We ran HSE06 on TlTa7O19 in P-6c2 and found that its calculated band gap is 2.5 eV.